{"compound": "Tl₆Zr₅C₄", "space_group": "P3̄m1, #164", "method": "r2SCAN", "atomic volume [Å³ per atom]": 19.7}
{"compound": "WSeS", "space_group": "R3m, #160", "method": "r2SCAN", "atomic volume [Å³ per atom]": 20.3}
{"compound": "Ta₃Y₂Ge₄", "space_group": "Pnma, #62", "method": "r2SCAN", "atomic volume [Å³ per atom]": 18.6}
{"compound": "In₂Mg₄CuAgS₈", "space_group": "Pm, #6", "method": "r2SCAN", "atomic volume [Å³ per atom]": 22.7}